Calculated properties

Task: estimate the r2SCAN+rVV10 result for ZnPS<sub>3</sub> [R-3, rhombohedral].
Answer: E<sub>form</sub> -0.60 eV/atom